HSE06 with spin–orbit coupling predicts that free holes in α-lithium alanate (P2_1/c) has a thermoelectric power at 900 K and a carrier density of 1e+18 cm⁻³ of 700 μV K⁻¹, a thermoelectric power at 900 K and a carrier density of 1e+19 cm⁻³ of 502 μV K⁻¹, a thermoelectric power at 900 K and a carrier density of 1e+20 cm⁻³ of 305 μV K⁻¹ and a thermoelectric power at 900 K and a carrier density of 1e+21 cm⁻³ of 124 μV K⁻¹.

HSE06 with spin–orbit coupling predicts that free holes in Ge2As2Se5 (P-3m1) has a thermoelectric power at 900 K and a carrier density of 1e+18 cm⁻³ of 96 μV K⁻¹, a thermoelectric power at 900 K and a carrier density of 1e+19 cm⁻³ of 415 μV K⁻¹, a thermoelectric power at 900 K and a carrier density of 1e+20 cm⁻³ of 292 μV K⁻¹ and a thermoelectric power at 900 K and a carrier density of 1e+21 cm⁻³ of 125 μV K⁻¹.

r2SCAN with spin–orbit coupling gives free holes in AlGeS (R-3m) (remark: The undoped crystal's own electrons and holes change the coefficient by 10 μV/K or more up to 10¹⁸ per cm³ at 600 K and up to 10¹⁹ at 900 K, and the second set's often at heavier doping and lower temperature too. Those values hang on the gap, and on giving electrons and holes the same relaxation time. r2SCAN usually makes a gap too narrow. HSE06 gives these bands a gap of 0.78 eV) a thermoelectric power at 900 K and a carrier density of 1e+18 cm⁻³ of 54 μV K⁻¹, a thermoelectric power at 900 K and a carrier density of 1e+19 cm⁻³ of 235 μV K⁻¹ and a thermoelectric power at 900 K and a carrier density of 1e+20 cm⁻³ of 182 μV K⁻¹.

HSE06 with spin–orbit coupling gives holes in Zr3Ni2Pd2Sb4 (Pm) a thermoelectric power at 900 K and a carrier density of 1e+18 cm⁻³ of -23 μV K⁻¹, a thermoelectric power at 900 K and a carrier density of 1e+19 cm⁻³ of -23 μV K⁻¹, a thermoelectric power at 900 K and a carrier density of 1e+20 cm⁻³ of -21 μV K⁻¹ and a thermoelectric power at 900 K and a carrier density of 1e+21 cm⁻³ of -4 μV K⁻¹.

r2SCAN with spin–orbit coupling predicts that free carriers (electrons) in LaAg2BiO2Se2 (P4mm) (remark: The undoped crystal's own electrons and holes change the coefficient by 10 μV/K or more up to 10¹⁸ per cm³ at 600 K and up to 10¹⁹ at 900 K, and the second set's often at heavier doping and lower temperature too. Those values hang on the gap, and on giving electrons and holes the same relaxation time. r2SCAN usually makes a gap too narrow. HSE06 gives these bands a gap of 0.92 eV) has a thermoelectric power at 900 K and a carrier density of 1e+18 cm⁻³ of -231 μV K⁻¹, a thermoelectric power at 900 K and a carrier density of 1e+19 cm⁻³ of -245 μV K⁻¹ and a thermoelectric power at 900 K and a carrier density of 1e+20 cm⁻³ of -109 μV K⁻¹.

r2SCAN with spin–orbit coupling predicts that free carriers (electrons) in KTbGeS4 (P2_1) has a thermoelectric power at 900 K and a carrier density of 1e+18 cm⁻³ of -718 μV K⁻¹, a thermoelectric power at 900 K and a carrier density of 1e+19 cm⁻³ of -520 μV K⁻¹, a thermoelectric power at 900 K and a carrier density of 1e+20 cm⁻³ of -322 μV K⁻¹ and a thermoelectric power at 900 K and a carrier density of 1e+21 cm⁻³ of -126 μV K⁻¹.

HSE06 with spin–orbit coupling predicts that free holes in LiScSiO4 (Pnma) has a thermoelectric power at 900 K and a carrier density of 1e+18 cm⁻³ of 823 μV K⁻¹, a thermoelectric power at 900 K and a carrier density of 1e+19 cm⁻³ of 624 μV K⁻¹, a thermoelectric power at 900 K and a carrier density of 1e+20 cm⁻³ of 426 μV K⁻¹ and a thermoelectric power at 900 K and a carrier density of 1e+21 cm⁻³ of 225 μV K⁻¹.

HSE06 with spin–orbit coupling predicts that free holes in Ti3SnO8 (titanium tin oxide) (P2) has a thermoelectric power at 900 K and a carrier density of 1e+18 cm⁻³ of 858 μV K⁻¹, a thermoelectric power at 900 K and a carrier density of 1e+19 cm⁻³ of 660 μV K⁻¹, a thermoelectric power at 900 K and a carrier density of 1e+20 cm⁻³ of 462 μV K⁻¹ and a thermoelectric power at 900 K and a carrier density of 1e+21 cm⁻³ of 268 μV K⁻¹.

r2SCAN with spin–orbit coupling gives free holes in BaSr2Bi2 intermetallic (P-3m1) (remark: The undoped crystal's own electrons and holes change the coefficient by 10 μV/K or more up to 10¹⁸ per cm³ at 900 K, and the second set's often at heavier doping and lower temperature too. Those values hang on the gap, and on giving electrons and holes the same relaxation time. r2SCAN usually makes a gap too narrow. HSE06 gives these bands a gap of 1.01 eV) a thermoelectric power at 900 K and a carrier density of 1e+18 cm⁻³ of 428 μV K⁻¹, a thermoelectric power at 900 K and a carrier density of 1e+19 cm⁻³ of 498 μV K⁻¹, a thermoelectric power at 900 K and a carrier density of 1e+20 cm⁻³ of 308 μV K⁻¹ and a thermoelectric power at 900 K and a carrier density of 1e+21 cm⁻³ of 139 μV K⁻¹.

HSE06 with spin–orbit coupling gives free carriers (electrons) in La3Mg2Sb3O14 (R-3m) a thermoelectric power at 900 K and a carrier density of 1e+18 cm⁻³ of -522 μV K⁻¹, a thermoelectric power at 900 K and a carrier density of 1e+19 cm⁻³ of -326 μV K⁻¹ and a thermoelectric power at 900 K and a carrier density of 1e+20 cm⁻³ of -147 μV K⁻¹.

HSE06 with spin–orbit coupling gives free holes in InGaS3 (indium gallium sulfide) (Cmc2_1) a thermoelectric power at 900 K and a carrier density of 1e+18 cm⁻³ of 792 μV K⁻¹, a thermoelectric power at 900 K and a carrier density of 1e+19 cm⁻³ of 594 μV K⁻¹, a thermoelectric power at 900 K and a carrier density of 1e+20 cm⁻³ of 396 μV K⁻¹ and a thermoelectric power at 900 K and a carrier density of 1e+21 cm⁻³ of 207 μV K⁻¹.

r2SCAN with spin–orbit coupling predicts that electrons in Ag2Hf(BO3)2 (C2/m) has a thermoelectric power at 900 K and a carrier density of 1e+18 cm⁻³ of -530 μV K⁻¹, a thermoelectric power at 900 K and a carrier density of 1e+19 cm⁻³ of -334 μV K⁻¹ and a thermoelectric power at 900 K and a carrier density of 1e+20 cm⁻³ of -153 μV K⁻¹.

HSE06 with spin–orbit coupling predicts that free carriers (electrons) in dehydroxylated pyrophyllite (Al2Si4O11) (P-1) has a thermoelectric power at 900 K and a carrier density of 1e+18 cm⁻³ of -548 μV K⁻¹, a thermoelectric power at 900 K and a carrier density of 1e+19 cm⁻³ of -352 μV K⁻¹ and a thermoelectric power at 900 K and a carrier density of 1e+20 cm⁻³ of -168 μV K⁻¹.

r2SCAN with spin–orbit coupling predicts that electrons in Ba3Sr2CaTe6 (C2/m) has a thermoelectric power at 900 K and a carrier density of 1e+18 cm⁻³ of -629 μV K⁻¹, a thermoelectric power at 900 K and a carrier density of 1e+19 cm⁻³ of -431 μV K⁻¹, a thermoelectric power at 900 K and a carrier density of 1e+20 cm⁻³ of -238 μV K⁻¹ and a thermoelectric power at 900 K and a carrier density of 1e+21 cm⁻³ of -81 μV K⁻¹.

r2SCAN with spin–orbit coupling gives free carriers (electrons) in scandium sesquioxide (R-3c) a thermoelectric power at 900 K and a carrier density of 1e+18 cm⁻³ of -872 μV K⁻¹, a thermoelectric power at 900 K and a carrier density of 1e+19 cm⁻³ of -674 μV K⁻¹, a thermoelectric power at 900 K and a carrier density of 1e+20 cm⁻³ of -475 μV K⁻¹ and a thermoelectric power at 900 K and a carrier density of 1e+21 cm⁻³ of -278 μV K⁻¹.

r2SCAN with spin–orbit coupling gives electrons in sulvanite-type Cu3VTe4 (P-43m) (remark: The undoped crystal's own electrons and holes change the coefficient by 10 μV/K or more up to 10¹⁹ per cm³ at 600 K and up to 10²⁰ at 900 K, and the second set's often at heavier doping and lower temperature too. Those values, of which some even have their sign reversed, hang on the gap, and on giving electrons and holes the same relaxation time. r2SCAN usually makes a gap too narrow. HSE06 gives these bands a gap of 1.00 eV) a thermoelectric power at 900 K and a carrier density of 1e+18 cm⁻³ of 266 μV K⁻¹, a thermoelectric power at 900 K and a carrier density of 1e+19 cm⁻³ of 83 μV K⁻¹, a thermoelectric power at 900 K and a carrier density of 1e+20 cm⁻³ of -419 μV K⁻¹ and a thermoelectric power at 900 K and a carrier density of 1e+21 cm⁻³ of -261 μV K⁻¹.

HSE06 with spin–orbit coupling predicts that holes in Co3InSnS2 (R-3m) has a thermoelectric power at 900 K and a carrier density of 1e+18 cm⁻³ of 265 μV K⁻¹, a thermoelectric power at 900 K and a carrier density of 1e+19 cm⁻³ of 345 μV K⁻¹, a thermoelectric power at 900 K and a carrier density of 1e+20 cm⁻³ of 273 μV K⁻¹ and a thermoelectric power at 900 K and a carrier density of 1e+21 cm⁻³ of 120 μV K⁻¹.

r2SCAN with spin–orbit coupling gives free holes in Cu2HgSiS4 (Pmn2_1) (remark: The undoped crystal's own electrons and holes change the coefficient by 10 μV/K or more up to 10¹⁸ per cm³ at 600 K and up to 10¹⁹ at 900 K, and the second set's often at heavier doping and lower temperature too. Those values, of which some even have their sign reversed, hang on the gap, and on giving electrons and holes the same relaxation time. r2SCAN usually makes a gap too narrow. HSE06 gives these bands a gap of 1.64 eV) a thermoelectric power at 900 K and a carrier density of 1e+18 cm⁻³ of -105 μV K⁻¹, a thermoelectric power at 900 K and a carrier density of 1e+19 cm⁻³ of 511 μV K⁻¹, a thermoelectric power at 900 K and a carrier density of 1e+20 cm⁻³ of 366 μV K⁻¹ and a thermoelectric power at 900 K and a carrier density of 1e+21 cm⁻³ of 186 μV K⁻¹.

HSE06 with spin–orbit coupling gives electrons in CaTi2O5 (C2) a thermoelectric power at 900 K and a carrier density of 1e+18 cm⁻³ of -669 μV K⁻¹, a thermoelectric power at 900 K and a carrier density of 1e+19 cm⁻³ of -471 μV K⁻¹, a thermoelectric power at 900 K and a carrier density of 1e+20 cm⁻³ of -277 μV K⁻¹ and a thermoelectric power at 900 K and a carrier density of 1e+21 cm⁻³ of -108 μV K⁻¹.

HSE06 with spin–orbit coupling predicts that free holes in MgCdSe2 (magnesium cadmium selenide) (Cm) has a thermoelectric power at 900 K and a carrier density of 1e+18 cm⁻³ of 702 μV K⁻¹, a thermoelectric power at 900 K and a carrier density of 1e+19 cm⁻³ of 504 μV K⁻¹, a thermoelectric power at 900 K and a carrier density of 1e+20 cm⁻³ of 309 μV K⁻¹ and a thermoelectric power at 900 K and a carrier density of 1e+21 cm⁻³ of 136 μV K⁻¹.

r2SCAN with spin–orbit coupling gives free holes in MgInAlF6 (magnesium indium aluminum fluoride) (P312) a thermoelectric power at 900 K and a carrier density of 1e+18 cm⁻³ of 775 μV K⁻¹, a thermoelectric power at 900 K and a carrier density of 1e+19 cm⁻³ of 577 μV K⁻¹, a thermoelectric power at 900 K and a carrier density of 1e+20 cm⁻³ of 380 μV K⁻¹ and a thermoelectric power at 900 K and a carrier density of 1e+21 cm⁻³ of 190 μV K⁻¹.

HSE06 with spin–orbit coupling predicts that free carriers (electrons) in BaMg2Ti2O7 (barium magnesium titanium oxide) (Imm2) has a thermoelectric power at 900 K and a carrier density of 1e+18 cm⁻³ of -771 μV K⁻¹, a thermoelectric power at 900 K and a carrier density of 1e+19 cm⁻³ of -573 μV K⁻¹, a thermoelectric power at 900 K and a carrier density of 1e+20 cm⁻³ of -375 μV K⁻¹ and a thermoelectric power at 900 K and a carrier density of 1e+21 cm⁻³ of -181 μV K⁻¹.

r2SCAN with spin–orbit coupling gives holes in Tb2MgGe2 (P4/mbm) (remark: The undoped crystal's own electrons and holes change the coefficient by 10 μV/K or more up to 10²¹ per cm³ at 300 K, up to 10²¹ at 600 K and up to 10²¹ at 900 K, and the second set's often at heavier doping and lower temperature too. Those values hang on the overlap, and on giving electrons and holes the same relaxation time. r2SCAN can close a real gap. In the DFT code and without spin-orbit coupling, HSE06 gives these bands no gap) a thermoelectric power at 900 K and a carrier density of 1e+18 cm⁻³ of 6 μV K⁻¹, a thermoelectric power at 900 K and a carrier density of 1e+19 cm⁻³ of 6 μV K⁻¹, a thermoelectric power at 900 K and a carrier density of 1e+20 cm⁻³ of 6 μV K⁻¹ and a thermoelectric power at 900 K and a carrier density of 1e+21 cm⁻³ of 6 μV K⁻¹.

r2SCAN with spin–orbit coupling gives free carriers (electrons) in La3Ga2AlO9 (lanthanum gallium aluminum oxide) (P-3m1) a thermoelectric power at 900 K and a carrier density of 1e+18 cm⁻³ of -635 μV K⁻¹, a thermoelectric power at 900 K and a carrier density of 1e+19 cm⁻³ of -437 μV K⁻¹, a thermoelectric power at 900 K and a carrier density of 1e+20 cm⁻³ of -244 μV K⁻¹ and a thermoelectric power at 900 K and a carrier density of 1e+21 cm⁻³ of -87 μV K⁻¹.

HSE06 with spin–orbit coupling predicts that free carriers (electrons) in ZnGe2F6 (C2/c) has a thermoelectric power at 900 K and a carrier density of 1e+18 cm⁻³ of -811 μV K⁻¹, a thermoelectric power at 900 K and a carrier density of 1e+19 cm⁻³ of -612 μV K⁻¹, a thermoelectric power at 900 K and a carrier density of 1e+20 cm⁻³ of -414 μV K⁻¹ and a thermoelectric power at 900 K and a carrier density of 1e+21 cm⁻³ of -213 μV K⁻¹.

r2SCAN with spin–orbit coupling predicts that free carriers (electrons) in Y5ScN6 (yttrium scandium nitride) (C2/m) (remark: The undoped crystal's own electrons and holes change the coefficient by 10 μV/K or more up to 10¹⁸ per cm³ at 600 K and up to 10¹⁹ at 900 K, and the second set's often at heavier doping and lower temperature too. Those values hang on the gap, and on giving electrons and holes the same relaxation time. r2SCAN usually makes a gap too narrow. HSE06 gives these bands a gap of 1.05 eV) has a thermoelectric power at 900 K and a carrier density of 1e+18 cm⁻³ of -195 μV K⁻¹, a thermoelectric power at 900 K and a carrier density of 1e+19 cm⁻³ of -330 μV K⁻¹, a thermoelectric power at 900 K and a carrier density of 1e+20 cm⁻³ of -200 μV K⁻¹ and a thermoelectric power at 900 K and a carrier density of 1e+21 cm⁻³ of -64 μV K⁻¹.

HSE06 with spin–orbit coupling gives electrons in K2PtH4 (P42/mnm) a thermoelectric power at 900 K and a carrier density of 1e+18 cm⁻³ of -755 μV K⁻¹, a thermoelectric power at 900 K and a carrier density of 1e+19 cm⁻³ of -557 μV K⁻¹, a thermoelectric power at 900 K and a carrier density of 1e+20 cm⁻³ of -359 μV K⁻¹ and a thermoelectric power at 900 K and a carrier density of 1e+21 cm⁻³ of -167 μV K⁻¹.

HSE06 with spin–orbit coupling gives electrons in Rb3AlO3 (C2/m) a thermoelectric power at 900 K and a carrier density of 1e+18 cm⁻³ of -517 μV K⁻¹, a thermoelectric power at 900 K and a carrier density of 1e+19 cm⁻³ of -321 μV K⁻¹ and a thermoelectric power at 900 K and a carrier density of 1e+20 cm⁻³ of -142 μV K⁻¹.

HSE06 with spin–orbit coupling gives free holes in Ti2TeSe6 (C2/m) a thermoelectric power at 900 K and a carrier density of 1e+18 cm⁻³ of 60 μV K⁻¹, a thermoelectric power at 900 K and a carrier density of 1e+19 cm⁻³ of 132 μV K⁻¹, a thermoelectric power at 900 K and a carrier density of 1e+20 cm⁻³ of 199 μV K⁻¹ and a thermoelectric power at 900 K and a carrier density of 1e+21 cm⁻³ of 84 μV K⁻¹.

HSE06 with spin–orbit coupling gives free carriers (electrons) in lanthanum dimolybdate (P1) (remark: The electrons are so heavy that they may hop rather than move in bands, which the calculation assumes) a thermoelectric power at 900 K and a carrier density of 1e+18 cm⁻³ of -791 μV K⁻¹, a thermoelectric power at 900 K and a carrier density of 1e+19 cm⁻³ of -592 μV K⁻¹, a thermoelectric power at 900 K and a carrier density of 1e+20 cm⁻³ of -394 μV K⁻¹ and a thermoelectric power at 900 K and a carrier density of 1e+21 cm⁻³ of -198 μV K⁻¹.

r2SCAN with spin–orbit coupling predicts that electrons in InSbS4 (P2/m) (remark: The undoped crystal's own electrons and holes change the coefficient by 10 μV/K or more up to 10¹⁸ per cm³ at 600 K and up to 10¹⁹ at 900 K, and the second set's often at heavier doping and lower temperature too. Those values hang on the gap, and on giving electrons and holes the same relaxation time. r2SCAN usually makes a gap too narrow. HSE06 gives these bands a gap of 1.13 eV) has a thermoelectric power at 900 K and a carrier density of 1e+18 cm⁻³ of -186 μV K⁻¹, a thermoelectric power at 900 K and a carrier density of 1e+19 cm⁻³ of -332 μV K⁻¹, a thermoelectric power at 900 K and a carrier density of 1e+20 cm⁻³ of -233 μV K⁻¹ and a thermoelectric power at 900 K and a carrier density of 1e+21 cm⁻³ of -93 μV K⁻¹.

HSE06 with spin–orbit coupling predicts that electrons in Mg2CdO3 (Cc) has a thermoelectric power at 900 K and a carrier density of 1e+18 cm⁻³ of -496 μV K⁻¹, a thermoelectric power at 900 K and a carrier density of 1e+19 cm⁻³ of -301 μV K⁻¹ and a thermoelectric power at 900 K and a carrier density of 1e+20 cm⁻³ of -127 μV K⁻¹.